Simulation summary

baddeleyite-type HfO2, N_O–Zr_Hf center, charge +2, spin 1/2, on the O site with 3 Hf at a mean 2.08 Å, about C1 symmetry, nucleus: Hf with 6 O at 2.05 to 2.23 Å and 1 N at 2.24 Å, 2.24 Å from the atom with the most spin by r²SCAN on HSE06 geometries → net spin within the atom's Voronoi cell -0.006 electrons